[PBEsol] CuAl₃ in P4/mmm, tetragonal, Cd_Al defect (next to 12 Al), 1 in every 24 substituted: substitution energy = 0.64 eV
[PW91] RuRh(112̄0) slab in R3̄m, rhombohedral, 8.0 Å slab: density of states within about 0.2 eV of the Fermi level = 1.448 states/eV per atom
[PET-MAD-S 1.6 (machine-learned potential)] ordered Mg₀.₅Cd₀.₅S₀.₅Se₀.₅ in R3m, rhombohedral: volume = 25.7 Å³ per atom
[LDA] wurtzite Si₀.₅Ge₀.₅(112̄0) slab in P6₃mc, hexagonal, H-capped slab of thickness 5.9 Å (remark: doubtful: it includes the strain energy of another functional's geometry): surface energy relative to the bulk and H2 molecules = 0.111 J/m²
[MEAM (force field)] Fe₂CoNi in Imm2, orthorhombic: bulk modulus = 201 GPa
[PBE] Si₃Ge₂Sn(112̄0) slab in P3m1, trigonal, H-capped slab of thickness 4.1 Å: surface energy relative to the bulk and H2 molecules = 0.173 J/m²
[PBE] HfSnO₄(100) slab in C2/m, monoclinic, 15.8 Å slab: surface energy = 1.15 J/m²
[PBEsol] GaAlWO₆ in P4̄2₁m, tetragonal (remark: doubtful: it includes the strain energy of another functional's geometry): formation energy = -2.38 eV per atom